crystal  method  remark  ΔrE for separately adsorbed species [eV]
reaction Ta(N(CH3)2)* → Ta(CH3NCH2)* + H* on N-terminated ε-TaN(10-11)  rev-vdW-DF2  this method puts whole depositions too far uphill  -1.08
reaction Sc(MeCp)2* → Sc(cyclo[C(CH2)CHCHCHCH])(MeCp)* + H* on Al/Sc-terminated Al3Sc(111)  optB88-vdW//rev-vdW-DF2  this method puts whole depositions too far uphill  0.05
reaction Pt(CH3)(Cp)* → Pt(CH3)* + (Cp)* on Si-terminated PtSi(011) (axes b < a < c)  RPBE//rev-vdW-DF2  this method puts whole depositions too far uphill; the surface itself rearranges  -0.79
elementary step CH3NH* → CH3* + NH* on CoAl(110) with mixed Al/Co termination  optB88-vdW//rev-vdW-DF2  not checked against measurements  -0.56
reaction SiH2I2* → SiH2I* + I* on Si-terminated ZrSi2(021) (axes c < a < b)  rev-vdW-DF2  not checked against measurements  -1.80
CH2CHC(O)CHC* dissociation to CHCHC(O)CHC* + H* at the (0001) surface of ruthenium  RPBE//rev-vdW-DF2  not checked against measurements  -0.13
the reaction HCO* → CO* + H* on Si-terminated tetragonal WSi2(112)  RPBE//rev-vdW-DF2  not checked against measurements  -0.09
the reaction OOH* → O2* + H* on W(110)  RPBE//rev-vdW-DF2  not checked against measurements  0.15